| Formula | Case | Method | Remark | Result |
|---|---|---|---|---|
| the gas-phase reaction TiF(OH)3 → TiF(OH)2 + OH | - | PBE0-D3(BJ) | not checked against measurements | bond dissociation enthalpy at 298 K 430.0 kJ/mol; reaction entropy at 298 K and 1 bar 164 J/(mol K) |
| gas-phase reaction BHI2 → BI2 + H | - | PBE0-D3(BJ) | not checked against measurements | bond dissociation enthalpy at 298 K 406.2 kJ/mol; reaction entropy at 298 K and 1 bar 117 J/(mol K) |
| gas-phase reaction V(vinyl)Cl3 → VCl3 + vinyl | - | ωB97M(2)//PBE0-D3(BJ) | not checked against measurements | bond dissociation enthalpy at 298 K 225.7 kJ/mol |
| the gas-phase reaction SnMe3F → SnMe2F + Me | - | PBE0-D3(BJ) | - | bond dissociation enthalpy at 298 K 283.7 kJ/mol; reaction entropy at 298 K and 1 bar 164 J/(mol K) |
| the gas-phase reaction MoCl5(SH) → MoCl5 + SH | - | CCSD(T)//PBE0-D3(BJ) | not checked against measurements | bond dissociation enthalpy at 298 K 79.0 kJ/mol |
| the gas-phase reaction ReI(CO)5 → ReI(CO)4 + CO | - | PBE0-D3(BJ) | not checked against measurements | bond dissociation enthalpy at 298 K 142.0 kJ/mol; reaction entropy at 298 K and 1 bar 161 J/(mol K) |
| gas-phase reaction ZrCp2(NH2)2 → ZrCp2(NH2) + NH2 | - | ωB97M-V//PBE0-D3(BJ) | not checked against measurements | bond dissociation enthalpy at 298 K 336.2 kJ/mol; Gibbs energy of reaction at 298 K and 1 bar 289 kJ/mol; Gibbs energy of reaction at 500 K and 1 bar 258 kJ/mol; Gibbs energy of reaction at 700 K and 1 bar 227 kJ/mol |
| gas-phase reaction HfPh4 → HfPh3 + Ph | - | ωB97M-V//PBE0-D3(BJ) | not checked against measurements | bond dissociation enthalpy at 298 K 386.8 kJ/mol; Gibbs energy of reaction at 298 K and 1 bar 330 kJ/mol; Gibbs energy of reaction at 500 K and 1 bar 288 kJ/mol; Gibbs energy of reaction at 700 K and 1 bar 247 kJ/mol |
| gas-phase reaction PbCl → Pb + Cl | - | r2SCAN-D4//PBE0-D3(BJ) | spin-orbit coupling is treated only roughly | bond dissociation enthalpy at 298 K 316.1 kJ/mol |
| gas-phase reaction TiF(NMe2)3 → Ti(NMe2)3 + F | - | r2SCAN-D4//PBE0-D3(BJ) | - | bond dissociation enthalpy at 298 K 631.8 kJ/mol |
| gas-phase reaction BF3(AsH3) → BF3 + AsH3 | - | r2SCAN-D4//PBE0-D3(BJ) | this method missed its lab check; a ligand is only loosely held | bond dissociation enthalpy at 298 K 7.4 kJ/mol |
| the gas-phase reaction ZnFCl → ZnCl + F | - | CCSD(T)//PBE0-D3(BJ) | - | bond dissociation enthalpy at 298 K 511.4 kJ/mol |
| gas-phase reaction SnMe3(NCO) → SnMe3 + NCO | - | CCSD(T)//PBE0-D3(BJ) | not checked against measurements | bond dissociation enthalpy at 298 K 409.7 kJ/mol |
| gas-phase reaction SiH2(NCMe) → SiH2 + MeCN | NCMe: acetonitrile | ωB97M(2)//PBE0-D3(BJ) | not checked against measurements | bond dissociation enthalpy at 298 K 83.8 kJ/mol |
| the gas-phase reaction TiCpI3 → TiCpI2 + I | - | ωB97M(2)//PBE0-D3(BJ) | - | bond dissociation enthalpy at 298 K 237.2 kJ/mol |
| gas-phase reaction ZrCp2(NEtMe)2 → ZrCp2(NEtMe) + NEtMe | - | r2SCAN-D4//PBE0-D3(BJ) | not checked against measurements | bond dissociation enthalpy at 298 K 268.2 kJ/mol |
| gas-phase reaction MgCp(NEtMe) → MgCp + NEtMe | - | CCSD(T)//PBE0-D3(BJ) | not checked against measurements | bond dissociation enthalpy at 298 K 294.1 kJ/mol |
| gas-phase reaction SnH3(SiH3) → SnH3 + SiH3 | - | ωB97M-V//PBE0-D3(BJ) | - | bond dissociation enthalpy at 298 K 279.2 kJ/mol; Gibbs energy of reaction at 298 K and 1 bar 234 kJ/mol; Gibbs energy of reaction at 500 K and 1 bar 203 kJ/mol; Gibbs energy of reaction at 700 K and 1 bar 173 kJ/mol |
| gas-phase reaction Li(iPr-fmd) → Li + iPr-fmd | iPr-fmd: N,N'-diisopropylformamidinato | PBE0-D3(BJ) | not checked against measurements | bond dissociation enthalpy at 298 K 363.5 kJ/mol; reaction entropy at 298 K and 1 bar 137 J/(mol K) |
| gas-phase reaction CrBr4 → CrBr3 + Br | - | ωB97M(2)//PBE0-D3(BJ) | - | bond dissociation enthalpy at 298 K 233.2 kJ/mol |
| the gas-phase reaction MoBr2 → MoBr + Br | - | r2SCAN-D4//PBE0-D3(BJ) | - | bond dissociation enthalpy at 298 K 325.0 kJ/mol |
| gas-phase reaction Ti(NMe2)4(CO) → Ti(NMe2)4 + CO | - | PBE0-D3(BJ) | not checked against measurements; a ligand is only loosely held | bond dissociation enthalpy at 298 K 10.8 kJ/mol; reaction entropy at 298 K and 1 bar 127 J/(mol K) |
| the gas-phase reaction SnHBr3 → SnBr3 + H | - | ωB97M-V//PBE0-D3(BJ) | - | bond dissociation enthalpy at 298 K 280.8 kJ/mol; Gibbs energy of reaction at 298 K and 1 bar 245 kJ/mol; Gibbs energy of reaction at 500 K and 1 bar 221 kJ/mol; Gibbs energy of reaction at 700 K and 1 bar 197 kJ/mol |
| gas-phase reaction NbCl5(PMe3) → NbCl5 + PMe3 | - | ωB97M(2)//PBE0-D3(BJ) | not checked against measurements | bond dissociation enthalpy at 298 K 131.2 kJ/mol |
| gas-phase reaction LaCp3(SMe2) → LaCp3 + Me2S | - | PBE0-D3(BJ) | not checked against measurements | bond dissociation enthalpy at 298 K 69.0 kJ/mol; reaction entropy at 298 K and 1 bar 158 J/(mol K) |
| gas-phase reaction Ta(NtBu)(OiPr)3 → Ta(NtBu)(OiPr)2 + OiPr | - | PBE0-D3(BJ) | not checked against measurements | bond dissociation enthalpy at 298 K 470.0 kJ/mol; reaction entropy at 298 K and 1 bar 228 J/(mol K) |
| gas-phase reaction Zr(NMe2)3(OEt) → Zr(NMe2)3 + OEt | - | ωB97M(2)//PBE0-D3(BJ) | not checked against measurements | bond dissociation enthalpy at 298 K 485.3 kJ/mol |
| gas-phase reaction GaHF2 → GaF2 + H | - | CCSD(T)//PBE0-D3(BJ) | not checked against measurements | bond dissociation enthalpy at 298 K 342.6 kJ/mol |
| gas-phase reaction SiBr → Si + Br | - | r2SCAN-D4//PBE0-D3(BJ) | - | bond dissociation enthalpy at 298 K 370.9 kJ/mol |
| the gas-phase reaction Zr(NMe2)3(OtBu) → Zr(NMe2)2(OtBu) + NMe2 | - | CCSD(T)//PBE0-D3(BJ) | not checked against measurements | bond dissociation enthalpy at 298 K 369.8 kJ/mol |
| the gas-phase reaction AgCl(PEt3) → AgCl + PEt3 | - | PBE0-D3(BJ) | not checked against measurements | bond dissociation enthalpy at 298 K 196.9 kJ/mol; reaction entropy at 298 K and 1 bar 156 J/(mol K) |
| gas-phase reaction GaMe3 → GaMe2 + Me | - | r2SCAN-D4//PBE0-D3(BJ) | not checked against measurements | bond dissociation enthalpy at 298 K 292.7 kJ/mol |